r2SCAN gives VMgCl6 [No. 148] a calculated band gap of 0.00 eV.
PBEsol gives BaAg2SnSSe3 [Cm] a density of states within about 0.2 eV of the Fermi level of 0.028 states/eV per atom.
HLE17 predicts that Sn3Cu7Ni2 [No. 44] has a density of states within about 0.4 eV of the Fermi level of 0.317 states/eV per atom.
HSE06 gives WSnO5 [No. 5] a calculated band gap of 3.81 eV.
r2SCAN predicts that Y4Si2SeS [R3m] has a formation energy of -1.43 eV per atom.
LDA predicts that Al3Ni5 [No. 156] (ferromagnetically ordered) has a density of states within about 0.4 eV of the Fermi level of 1.033 states/eV per atom, a spin polarisation near the Fermi level of -28.35 % and a largest spin moment on one atom of 0.528 μB.
r2SCAN gives ReKF6 [No. 166] a spin polarisation near the Fermi level of 100 % and a largest spin moment on one atom of 1.689 μB.
optB88-vdW gives HfAgBaNaS4 [No. 112] (remark: doubtful: it includes the strain energy of another functional's geometry) an energy relative to the I-4 order of 5.377 meV/atom.